## Q³ α-cristobalite SiO$_2$(101) surface (4.9 SiOH nm⁻²), band of the Si-O stretch of OH bonded to Si (mixed with the motion of the slab's own bonds; bend of OH bonded to Si; the higher in wavenumber of 2 such; 2 modes per cell) at the reacting site before the step O-MoCl4* + N2H4 → O-MoCl3(NHNH2)* + HCl (earlier: MoCl5 binds at O-H and loses Cl as HCl), 1.6 nm² cell
DFT (PBEsol) results
bond length averaged over the stretching bonds: 1.633 Å

## Si(110) covered with hydrogen except at the reacting site, band of the Si-H stretch of SiH2 bonded to Cl and Ge (the lower in wavenumber of 2 such; one mode per cell) at the reacting site after the step SiH2Cl2(g) → SiH2Cl* + Cl* (at two bonded surface atoms (bare Si and bare Ge)), 1.3 nm² cell
rev-vdW-DF2 results
remark: the product may have lower forms
bond length averaged over the stretching bonds: 1.496 Å